First-principles data

Task: estimate the r2SCAN+rVV10 result for chalcopyrite In0.5Ga0.5As (at 300 K).
Answer: median MFP of heat-carrying phonons 270 nm, thermal-conductivity-weighted median phonon group velocity 2.4 km/s and median phonon scattering time for heat-carrying modes 100 ps

Task: estimate the r2SCAN meta-GGA result for Eu2GeOsO8 (space group C2) (at 300 K).
Answer: median MFP of heat-carrying phonons 26 nm, thermal-conductivity-weighted median phonon group velocity 2.5 km/s and median phonon scattering time for heat-carrying modes 9.3 ps

Task: estimate the r2SCAN meta-GGA result for BaSrTa2O7 (space group Immm) (at 300 K).
Answer: median MFP of heat-carrying phonons 13 nm, thermal-conductivity-weighted median phonon group velocity 2.6 km/s and median phonon scattering time for heat-carrying modes 4.8 ps

Q: What does r2SCAN meta-GGA give for BaAlSi4O3N5 (space group Cmc2_1) (at 300 K)?
A: The median MFP of heat-carrying phonons is 3.6 nm, the thermal-conductivity-weighted median phonon group velocity is 2.4 km/s and the median phonon scattering time for heat-carrying modes is 1.6 ps.